compound, system, theory, remark, result
amorphous SiO2 with 4.1 OH per nm², "band of the Si-O stretch of OH bonded to Si (3 modes per cell) at the reacting site before the step O-H* + SiMe3Cl → O-SiMe3* + HCl, 1.5 nm² cell", GGA-PBEsol, "not checked against measurements; one small patch, and a learned potential made the glass", "infrared intensity (per cell, field normal to the surface) 170 km/mol"
amorphous InGaZnO_x (In/Ga/Zn molar ratio 1/2/1), "Zn atom (bonded to 4 O; 3.46 Å from the defect) at an O vacancy (charge +2; the missing O was bonded to 1 In, 2 Ga and 1 Zn; nearest metals In at 2.2 Å, Ga at 2.3 Å, Ga at 2.3 Å, Zn at 2.4 Å and Ga at 3.2 Å)", HSE06 on r2SCAN geometries, such values missed their lab check; a learned potential made the glass; includes a lasting rearrangement of the glass, quadrupole coupling C_Q of ⁶⁷Zn 25.0 MHz